Computed values

* ZrSiO4 (I41/amd), F on O's site next to Y on Zr's site, charge +1, spin 1/2, about C1 symmetry, nucleus: F with 1 Si at 1.66 Å, 1 Y at 2.34 Å and 1 Zr at 2.57 Å, part of the defect, 3.02 Å from the atom with the most spin: r2SCAN on HSE06 geometries (remark: in a test radical the isotropic part was over 25% off the all-electron value) a$_{iso}$(¹⁹F) -2.43 MHz, anisotropic ¹⁹F hyperfine constant b (A∥ = a + 2b) 3.44 MHz